4H-SiC, Ir_C center, 4H polytype, quasicubic carbon site, +1 charge state, defect density 1 × 10²⁰ cm⁻³, without phonon-electron scattering, orientational average; PBEsol (partly with r2SCAN force constants) + T-matrix and Boltzmann transport (remark: the same calculation in r2SCAN missed its lab check on dopants that give free carriers; the defect's scattering is probably a little low; from a small supercell, whose images affect the defect strongly); lattice thermal conductivity at 300 K with a boundary scattering length of 20 nm 24.2 W m⁻¹ K⁻¹; lattice thermal conductivity at 300 K with a boundary scattering length of 100 nm 52.3 W m⁻¹ K⁻¹; lattice thermal conductivity at 300 K with a boundary scattering length of 1000 nm 86.5 W m⁻¹ K⁻¹